adlayer of dmpd on Ru(10-15), 1.35 nm² cell, dmpd: 2,4-dimethylpentadienyl by rev-vdW-DF2 -> Φ(θ = 0.7 nm⁻²) 4.31 eV, mean Bader partial charge summed over each adsorbate, at 0.7 adsorbates per square nanometer -0.47 e, Φ(θ = 1.5 nm⁻²) 3.87 eV, mean Bader partial charge summed over each adsorbate, at 1.5 adsorbates per square nanometer -0.53 e, Φ(θ = 2.2 nm⁻²) 3.60 eV, mean Bader partial charge summed over each adsorbate, at 2.2 adsorbates per square nanometer -0.53 e
N/Ti-terminated TiN(100) with an adlayer of I atoms, supercell area of 1.07 nm² by rev-vdW-DF2 -> Φ(θ = 0.9 nm⁻²) 4.35 eV, mean Bader partial charge summed over each adsorbate, at 0.9 adsorbates per square nanometer -0.62 e, Φ(θ = 1.9 nm⁻²) 5.08 eV, mean Bader partial charge summed over each adsorbate, at 1.9 adsorbates per square nanometer -0.57 e, Φ(θ = 2.8 nm⁻²) 5.54 eV, mean Bader partial charge summed over each adsorbate, at 2.8 adsorbates per square nanometer -0.52 e
iridium (Ir) (Fm-3m, No. 225), freestanding 2.31-nm-thick (100)-oriented thin film, 12 monolayers by PBEsol on rescaled r2SCAN geometries (remark: this method missed its lab check on elements' work functions) -> work function Φ 5.71 eV
copper (Cu) (Fm-3m, No. 225), freestanding 0.54-nm-thick (100)-oriented thin film, 3 monolayers by PBEsol on rescaled r2SCAN geometries (remark: this method missed its lab check on elements' work functions) -> work function Φ 4.73 eV
N-covered Al(111) at a coverage of 4.8 N atoms/nm², starting from the clean surface, 0.83 nm² supercell by r2SCAN+rVV10 (remark: a rebuilt layer, which a real surface needn't reach; this method missed its lab check on level shifts) -> Φ 4.08 eV, ΔΦ relative to the unmodified surface -0.10 eV
bare W(110), inhibitor layer of trimethoxy(propyl)silane (bound by Si(nPr)(OMe)3 → SiC5H13O2* + CH2O* + ½ H2), 1.48 nm² cell, 0.7 molecules per nm² by r2SCAN+rVV10 -> Φ 3.78 eV
adlayer of TiCp on Si-terminated C54-TiSi2(111), supercell area of 1.36 nm² by rev-vdW-DF2 (remark: lies above a mixture of thinner and denser layers in rev-vdW-DF2) -> Φ(θ = 3.7 nm⁻²) 3.87 eV, mean Bader partial charge summed over each adsorbate, at 3.7 adsorbates per square nanometer 0.68 e
CH3O* on Co(0001), supercell area of 0.85 nm² by rev-vdW-DF2 -> Φ(θ = 1.2 nm⁻²) 4.57 eV, mean Bader partial charge summed over each adsorbate, at 1.2 adsorbates per square nanometer -0.54 e, Φ(θ = 2.4 nm⁻²) 4.06 eV, mean Bader partial charge summed over each adsorbate, at 2.4 adsorbates per square nanometer -0.56 e, Φ(θ = 3.5 nm⁻²) 3.67 eV, mean Bader partial charge summed over each adsorbate, at 3.5 adsorbates per square nanometer -0.57 e
cobalt monosilicide (CoSi) (P2_13, No. 198), freestanding 0.66-nm-thick (100)-oriented thin film, 12 atomic layers thick, Co/Si termination on both sides, each cut 0.87 Å above the adjacent Co/Si layer, ordered F adsorption on the top side at a coverage of 5.2 atoms/nm² by RPBE on rescaled r2SCAN geometries (remark: this method missed its lab check on elements' work functions) -> WF (avg. of top and bottom faces) 5.18 eV
adlayer of CN on the Al-terminated (110) surface of Al3Ta, supercell area of 1.4 nm² by rev-vdW-DF2 (remark: the surface itself rearranges) -> Φ(θ = 4.3 nm⁻²) 4.65 eV, Φ(θ = 5.7 nm⁻²) 4.83 eV
pseudomorphic Pd overlayer on Pt(111), 3-layer film by r2SCAN+rVV10 (remark: the slab's magnetism may be an artefact) -> WF 5.25 eV, closest film–substrate contact to Pt, first film layer 2.76 angstrom, q_Bader per atom (first layer) 0.06 e, abs(m_s) per atom in the topmost layer, Hirshfeld partitioning 0.40 μB, surface-layer d-band centre with respect to the Fermi level -1.85 eV
gold (Au) (Fm-3m, No. 225), free-standing [100] NW (diameter 0.47 nm), 4 atoms per unit cell by r2SCAN meta-GGA (remark: this method missed its lab check on elements' work functions) -> work function Φ 5.18 eV